First-principles data

* Si₃N₄, N primary knock-on atom (PKA), β-Si₃N₄ lattice, site on a triad axis, 3-fold coordinated by Si, cell size 182 atoms, temperature 0 K, knock-on misaligned from [112̄0] by ca. 3° and aimed 22° off a bonded neighbour, N atom at a lateral offset of 0.2 Å and a forward distance of 4.8 Å, one event with 32.6 eV imparted to the struck atom: r²SCAN (remark: not checked against measurements) trajectory maximum of E_pot − E_pot(perfect crystal) 26.12 eV
* SiGe (space group F4̄3m), Si primary knock-on atom (PKA), E_PKA = 15.7 eV, single run, coordination 4 Ge, 144-atom box, 0 K, recoil angle ≈3° to [111] and 3° to a PKA-to-neighbor bond vector, impact parameter b = 0.1 Å for Ge 2.4 Å ahead: PBEsol on r2SCAN geometries (remark: not checked against measurements) trajectory maximum of E_pot − E_pot(perfect crystal) 11.20 eV
* SiC (space group F-43m), recoiling C atom, bonded to 4 Si, 184-atom cell at 0 K, kicked about 3° off [110], 33° from pointing at a bonded neighbour, on a line that passes 0.2 Å from the C atom 3.1 Å ahead, one trajectory after a recoil of 24.8 eV: HSE06 on r2SCAN geometries (remark: not checked against measurements) trajectory maximum of E_pot − E_pot(perfect crystal) 21.37 eV
* Si (space group Fd3̄m), Si primary knock-on atom (PKA), primary knock-on atom with 4 bonds to Si, given 11.9 eV of kinetic energy along [0.69 1 -0.38], 54° from head-on with a bonded neighbor, aimed 1.2 Å wide of the Si atom 4.3 Å ahead, one 144-atom simulation at 0 K: HSE06 on r2SCAN geometries (remark: not checked against measurements) trajectory maximum of E_pot − E_pot(perfect crystal) 11.22 eV
* SiO2, recoiling Si atom, α-quartz structure, bonded to 4 O, 180-atom cell at 0 K, kicked along [-0.76 1 -0.24 0.7], 9° from pointing at a bonded neighbour, on a line that passes 0.2 Å from the O atom 1.6 Å ahead, one trajectory after a recoil of 29.7 eV: PBEsol on r2SCAN geometries (remark: not checked against measurements) trajectory maximum of E_pot − E_pot(perfect crystal) 20.00 eV
* Al₂O₃ (aluminum oxide), Al primary knock-on atom (PKA), corundum lattice, 190-atom box at 0 K, 88.7 eV transferred to an atom with 6 bonds to O, knock-on direction roughly 3° from [101̄0], 37° from heading straight at a bonded atom, Al atom 2.7 Å ahead lying 0.6 Å off the initial line of flight, single simulation: RPBE on r2SCAN geometries (remark: not checked against measurements) trajectory maximum of E_pot − E_pot(perfect crystal) 57.28 eV
* Ge (space group Fd-3m), recoiling Ge atom, bonded to 4 Ge, 144-atom cell at 0 K, kicked about 3° off [-1-1-1], 69° from pointing at a bonded neighbour, on a line that passes 2.1 Å from the Ge atom 4.2 Å ahead, one trajectory after a recoil of 9.95 eV: RPBE on r2SCAN geometries (remark: not checked against measurements) trajectory maximum of E_pot − E_pot(perfect crystal) 7.01 eV
* GaAs (gallium arsenide) (space group F4̄3m), As primary knock-on atom (PKA), E_PKA = 27.1 eV, one run, T = 0 K, 144 atoms, CN = 4 (Ga), initial velocity ≈3° off [110] and 33° off the PKA→bonded neighbor vector, impact parameter b = 0.2 Å to As 4.0 Å ahead: r2SCAN molecular dynamics PE at 5.37 fs, referenced to the perfect lattice 1.25 eV, PE at 8.15 fs, referenced to the perfect lattice 2.98 eV, PE at 12.56 fs, referenced to the perfect lattice 6.61 eV, PE at 19.21 fs, referenced to the perfect lattice 7.49 eV, PE at 26.37 fs, referenced to the perfect lattice 6.06 eV, PE at 40.45 fs, referenced to the perfect lattice 11.44 eV
* MgO (magnesium oxide) (space group Fm3̄m), Mg primary knock-on atom (PKA), primary knock-on atom with 6 bonds to O, given 61.6 eV of kinetic energy along [0.39 -0.47 -1], 32° from head-on with a bonded neighbor, aimed 1.1 Å wide of the O atom 1.8 Å ahead, one 184-atom simulation at 0 K: r2SCAN molecular dynamics PE at 3.05 fs, referenced to the perfect lattice 3.54 eV, PE at 4.6 fs, referenced to the perfect lattice 9.15 eV, PE at 6.75 fs, referenced to the perfect lattice 15.21 eV, PE at 10.37 fs, referenced to the perfect lattice 16.29 eV, PE at 15.11 fs, referenced to the perfect lattice 32.16 eV, PE at 22.88 fs, referenced to the perfect lattice 26.56 eV
* AlN (aluminum nitride) (space group P6₃mc), Al primary knock-on atom (PKA), wurtzite, PKA bonded to 4 N, 192-atom supercell at 0 K, launched away from a bonded neighbor about 3° off that bond axis, 67° from the direction to a bonded neighbor, 72° from the c axis, impact parameter 1.3 Å with the Al atom 4.2 Å ahead, single trajectory at a PKA energy of 29.7 eV: r2SCAN molecular dynamics PE at 3.86 fs, referenced to the perfect lattice 2.09 eV, PE at 5.42 fs, referenced to the perfect lattice 3.36 eV, PE at 7.02 fs, referenced to the perfect lattice 4.68 eV, PE at 11.18 fs, referenced to the perfect lattice 8.37 eV, PE at 16.74 fs, referenced to the perfect lattice 11.61 eV, PE at 24.63 fs, referenced to the perfect lattice 17.44 eV
* C (space group Fd-3m), recoiling C atom, bonded to 4 C, 184-atom cell at 0 K, kicked along [-1 -0.48 0.9], 16° from pointing at a bonded neighbour, on a line that passes 0.4 Å from the C atom 1.5 Å ahead, one trajectory after a recoil of 56.3 eV: HSE06 on r2SCAN geometries (remark: not checked against measurements) trajectory maximum of E_pot − E_pot(perfect crystal) 46.39 eV